DFT results

Q: What does DFT (r2SCAN) give for Y12Co6Ni (Im-3)?
A: The Curie temp. is 166 K, the T_MFA is 347 K, the paramagnetic Curie temperature θp is 347 K and the magnon band width is 304 meV.

Q: What does DFT (r2SCAN) give for Li3PbMnO6 (P1)?
A: The me* is 21.00 m0.

Q: What does DFT (r2SCAN) give for CaGaAlS₄ (No. 63)?
A: The first-neighbor distance r(Al–S) is 2.25 Å, the first-neighbor distance r(Ga–S) is 2.27 Å and the first-neighbor distance r(Ca–S) is 2.81 Å.

Task: estimate the DFT (r2SCAN) result for CuNbTe₂ (No. 11).
Answer: C11 122 GPa, C12 42.9 GPa, C13 36.2 GPa, C22 111 GPa, C23 57.6 GPa and C33 136 GPa

Task: estimate the r2SCAN+rVV10 shifted to the HSE06 gap result for Cs₂TaI₄Cl₂ (No. 12).
Answer: principal refractive index at 589 nm (axis inclined 35° to c) 2.00, refractive index n at 44° from [100] (λ = 589 nm) 2.10 and refractive index n at 4° from [010] (λ = 589 nm) 2.19

Q: What does hybrid DFT (HSE06) give for Ni₂Pt₆Ge (No. 12)?
A: The theoretical bandgap energy is 0.00 eV.

Q: What does DFT (r2SCAN) give for wurtzite lanthanum nitride?
A: The La 5d orbital occupancy per atom is 1.7, the lanthanum 5d band centre (filled states only, valence band top at zero) is -2.15 eV, the La 4f orbital occupancy per atom is 0.2, the lanthanum 4f band centre (filled states only, valence band top at zero) is -1.55 eV, the N 2p orbital occupancy per atom is 3.9 and the nitrogen 2p band centre (filled states only, valence band top at zero) is -1.54 eV.

Q: What does r2SCAN+rVV10 give for K2ZrI2Br4 (C2/m)?
A: The me* is 2.40 m0.

Task: estimate the DFT (r2SCAN) result for ScW₂Mn₉ (No. 5) (remark: metallic, and in good metals electrons carry most of the heat).
Answer: Pugh's ductility index (B/G) 1.21, longitudinal sound velocity 4.67 km/s, transverse wave speed cT 2.93 km/s, mean acoustic wave velocity 3.23 km/s, TD 394 K and minimum lattice thermal conductivity 0.99 W/(m·K)

Task: estimate the DFT (r2SCAN) result for Co₃RhAl₄ (No. 123).
Answer: interband contribution to ε2 at 0.5 eV 47, interband contribution to ε2 at 0.75 eV 29, interband contribution to ε2 at 1 eV 22, interband contribution to ε2 at 1.25 eV 20, interband contribution to ε2 at 1.5 eV 18 and interband contribution to ε2 at 2 eV 15

Task: estimate the DFT (r2SCAN) result for Na2PO3F (P212121).
Answer: me* 0.54 m0

Q: What does DFT (r2SCAN) give for Y₃Co₇Ni₂ (No. 166)?
A: The dNN(Co–Co) is 2.43 Å, the first-neighbor distance r(Co–Ni) is 2.44 Å, the first-neighbor distance r(Y–Ni) is 2.85 Å and the first-neighbor distance r(Y–Co) is 2.87 Å.

Q: What does hybrid DFT (HSE06) give for C12H17NO4 (C2/c)?
A: The theoretical minimum direct energy gap is 4.88 eV and the theoretical fundamental gap including spin–orbit effects is 4.87 eV.

Q: What does DFT (r2SCAN) give for Rb₃LiTc₂O₈ (No. 164)?
A: The enthalpy of formation is -1.82 eV per atom.

Q: What does DFT (r2SCAN) give for Sr₂Cu(BO₃)₂ (No. 12)?
A: The theoretical bandgap energy is 1.83 eV.

Task: estimate the r2SCAN shifted to the HSE06 gap result for BaWN₃ (No. 1).
Answer: theoretical absorption onset relative to the band gap 0.41 eV, direct absorption onset at α = 10 μm⁻¹ 2.36 eV, direct absorption coefficient at 589 nm 0.00 per μm and ideal solar cell efficiency for a 0.5 μm thick absorber with direct absorption only 14.6 %